DFT (r2SCAN) run on Ta6Zn7 [R-3m], (20-25) face finished: surface formation energy = 2.4 J m⁻²
r2SCAN+rVV10 run on WMo2Sb4AsTe2 [I4/mmm], (100) face finished: surface formation energy = 1.3 J m⁻²